DFT results

Within optB88-vdW, a selenium dopant on an iodine site (site 1 of 5) in Pb3BrI5 in P3m1 (1/20 substitution) is found to have a net spin magnetization integrated over the cell of 1 μB and a largest local spin magnetic moment μ_spin of 0.246 μB. A neutral oxygen interstitial defect in ThGeSe in I4/mmm (30-site supercell) was studied in r2SCAN meta-GGA (remark: doubtful: the cells may differ in a second way, such as a distortion that only some of them made, so their differences needn't come from the stated change), where its average DOS within approximately ±0.4 eV of the Fermi level equals 0.130 states/eV per atom. Within r2SCAN meta-GGA, the (110) surface of Fe2CoNi in P4/mmm (6.1 Å film) is found to have a calculated energy gap of 0.00 eV. Within r2SCAN meta-GGA, an antimony dopant on a cadmium site in hexagonal caesium cadmium bromide (1/6 substitution) is found to have a lattice parameter a of 7.748 Å, a c-axis lattice parameter of 6.941 Å, a mean dopant–neighbour distance over the 6 closest atoms of 2.997 Å and a change in average atomic volume of 2.494 %. BaSrTi2O6 in Pm was studied in DFT (PBEsol), where its lattice parameter a equals 3.928 Å, its cell length b equals 7.851 Å and its c-axis lattice parameter equals 3.977 Å. The (11-20) surface of SnSi2Ge3 in P3m1 (8.1 Å film, hydrogen-capped) was studied in r2SCAN meta-GGA, where its surface formation energy with respect to the bulk and H2 molecules equals 0.194 J m-2. The (001) surface of MgO in Fm-3m (17.0 Å film) was studied in DFT-LDA (remark: doubtful: it includes the strain energy of another functional's geometry), where its surface energy γ equals 1.24 J m-2. Measurements on it find a surface energy of 1.15 J/m² (rock-salt, (001) face). Mg3TeO6 in R-3 was studied in HSE06@PBE, where its calculated max. energy gap near E_F equals 4.879 eV and its calculated E_gap (HOMO-LUMO) equals 4.879 eV.